Q: What does DFT-r2SCAN give for orthorhombic MgRhPt2 (No. 65)?
A: The stiffness matrix element C44 is 138 GPa, the stiffness matrix element C55 is 75.0 GPa and the stiffness matrix element C66 is 126 GPa.

Q: What does DFT-r2SCAN give for orthorhombic CaPdGa2Ge (No. 44)?
A: The nearest-neighbour bond length d(Ga–Ge) is 2.47 Å, the nearest-neighbour bond length d(Pd–Ga) is 2.54 Å and the nearest-neighbour bond length d(Ca–Ge) is 3.18 Å.